{"compound": "orthorhombic Mo₃Ag", "space_group": "Immm", "method": "GGA-PBEsol", "phonon-limited resistivity at 300 K [μΩ cm]": 34.0}
{"compound": "HfZrS2Se2", "space_group": "C2/m", "system": "on the lattice of HfVS2Se2", "method": "rVV10", "density of states within about 0.2 eV of the Fermi level [states/eV per atom]": 0.079}
{"compound": "orthorhombic CdSnO₃", "space_group": "Cmcm", "method": "HISS", "remark": "without LO-TO splitting", "top optical phonon [cm-1]": 715}
{"compound": "CaMgTl2Br6", "space_group": "R-3", "method": "MACE-MPA-0 (machine-learned potential)", "energy of formation [eV/atom]": -1.54}
{"compound": "orthorhombic SrCaMgAs₂", "space_group": "Cmc2₁", "method": "PET-OMat-S+D3(BJ) (machine-learned potential)", "bulk modulus [GPa]": 45}
{"compound": "monoclinic In₂C₃N₆", "space_group": "C2/m", "system": "uniaxial strain ε = +3% along [100]", "method": "evGW0@PBEsol", "calculated smallest direct gap [eV]": 3.170}
{"compound": "L12 Fe₃Pt", "space_group": "Pm3̄m", "system": "under biaxial strain of +2.4% in the (110) plane, other dimensions fixed", "method": "r2SCAN+rVV10", "density of states within about 0.2 eV of the Fermi level [states/eV per atom]": 0.863, "mean Fermi velocity [10⁵ m/s]": 3.026, "spin polarisation near the Fermi level [%]": -78.27, "largest spin moment on one atom [μB]": 3.160, "energy relative to the unstrained cell [meV/atom]": 14.45, "mean in-plane stress, positive in tension [GPa]": 7.140, "experiment": "unstrained Fe3Pt (ordered fcc, Pm-3m): ordered moment = 2.7 μB (for Fe)"}
{"compound": "tetragonal AgSc₃As₂Se₂", "space_group": "P4̄m2", "method": "HSE06", "volume [Å³/atom]": 28.1}
{"compound": "tetragonal SrHg₃Ga", "space_group": "I4mm", "system": "uniaxial strain ε = +1.5% along [100]", "method": "r²SCAN", "remark": "without LO-TO splitting", "top optical phonon [cm-1]": 170}
{"compound": "monoclinic Si₄Se₅SO₂", "space_group": "C2", "method": "HSE06", "remark": "doubtful: it includes the strain energy of another functional's geometry", "energy of mixing from Si2S3O and Si2Se3O in the C2 structure [meV/atom]": 2.407}
{"compound": "ZrAgGa2", "space_group": "P4/mmm", "system": "at 6 GPa", "method": "GGA-PBEsol", "lowest optical phonon at the zone centre (negative if imaginary) [cm⁻¹]": 105.2}
{"compound": "Li2LaRhO4", "space_group": "P2/m", "method": "TASK", "remark": "doubtful", "mean electron mass [m_e]": 2.51}
{"compound": "trigonal Ta₂NbTi₃C₃", "space_group": "P3m1", "method": "r²SCAN", "density [g/cm³]": 8.696, "mean distance to the nearest neighbour [Å]": 2.152, "lattice constant a [Å]": 3.078, "lattice constant c [Å]": 14.76, "mean distance from the Ti site to its 3 nearest neighbours [Å]": 2.137}
{"compound": "Ni₂SiO₄ spinel", "system": "(111) biaxial strain, ε = +1.5%", "method": "r2SCAN0", "calculated band gap [eV]": 6.23}
{"compound": "NaLiAgP", "space_group": "F-43m", "method": "LDA", "volume [Å³/atom]": 15.4}
{"compound": "La2PtAu", "space_group": "Amm2", "method": "GGA-PBEsol", "energy of formation [eV/atom]": -0.94}
{"compound": "tetragonal In₂AlP₂As", "space_group": "I4̄m2", "method": "PBEsol+D3(BJ)", "hole mass (harmonic mean over directions) [m_e]": 0.152}
{"compound": "Na2SnGeCl6", "space_group": "R3", "system": "on the lattice of Na2SnGeBr6", "method": "GGA-PBEsol", "calculated band gap [eV]": 3.44}
{"compound": "cubic Ni₃Si", "space_group": "Pm3̄m", "method": "HSE06", "energy of formation [eV/atom]": -0.40, "experiment": "formation enthalpy = -149.1 kJ/mol (298 K)"}
{"compound": "MgLaCu2Zn2", "space_group": "P-3m1", "system": "on the lattice of MgLaAu2Zn2", "method": "rev-vdW-DF2", "density of states within about 0.2 eV of the Fermi level [states/eV per atom]": 0.677}
{"compound": "tetragonal CaMgSe₂", "space_group": "P4/mmm", "method": "vdW-DF-cx", "hole mass (harmonic mean over directions) [m_e]": 0.331}
{"compound": "rhombohedral CsLaIn₂I₆", "space_group": "R3", "system": "(0001) biaxial strain, ε = -0.8%", "method": "LDA", "energy relative to the unstrained cell [meV/atom]": 0.275, "mean in-plane stress, positive in tension [GPa]": -0.122}
{"compound": "tetragonal Rh₂CuAl", "space_group": "I4/mmm", "system": "constrained to the Pt₂CuAl lattice", "method": "HISS", "lowest optical phonon at the zone centre (negative if imaginary) [cm⁻¹]": 119.7}
{"compound": "tetragonal AlGaP₂", "space_group": "P4̄m2", "system": "2:2 superlattice", "method": "PET-OMat-S+D3(BJ) (machine-learned potential)", "mean lattice thermal conductivity at 300 K [W/(m K)]": 42.07, "lattice thermal conductivity across the c axis at 300 K [W/(m K)]": 47.50, "lattice thermal conductivity along the c axis at 300 K [W/(m K)]": 31.19, "mean lattice thermal conductivity at 300 K with a single isotope of each element [W/(m K)]": 43.22}
{"compound": "orthorhombic In₃AlSb₄", "space_group": "Pmm2", "method": "HSE06", "energy of formation [eV/atom]": -0.24}
{"compound": "MnCoNi4", "space_group": "Pmm2", "system": "at 5 GPa", "method": "GGA-PBEsol", "volume [Å³/atom]": 10.3}
{"compound": "TiIrP", "space_group": "F-43m", "method": "DSH", "calculated smallest direct gap [eV]": 1.662}
{"compound": "orthorhombic GaAl₄N₅", "space_group": "Immm", "system": "uniaxial strain ε = -3% along [010]", "method": "GGA-PBEsol", "energy relative to the unstrained cell [meV/atom]": 9.007, "uniaxial stress, positive in tension [GPa]": -11.69}
{"compound": "BeO", "space_group": "F-43m", "system": "-1% biaxial strain in the (110) plane", "method": "DD-RSH-CAM", "calculated smallest direct gap [eV]": 11.79, "experiment": "unstrained BeO (P63mc): band gap = 10.6 eV"}
{"compound": "rhombohedral Cd₃ZnSTe₃", "space_group": "R3m", "method": "HSE06", "lattice constant a [Å]": 4.443, "lattice constant c [Å]": 43.72, "density [g/cm³]": 5.448, "mean distance to the nearest neighbour [Å]": 2.667, "shortest distance from S to its first shell of neighbours [Å]": 2.543, "longest distance from S to its first shell of neighbours [Å]": 2.655}
{"compound": "monoclinic SrCaO₄", "space_group": "C2", "system": "(001) biaxial strain, ε = -1.5%", "method": "r2SCAN-L", "calculated band gap [eV]": 2.96}
{"compound": "monoclinic Ba₄AsSe₂Cl", "space_group": "P2/m", "method": "LDA", "volume [Å³/atom]": 33.7}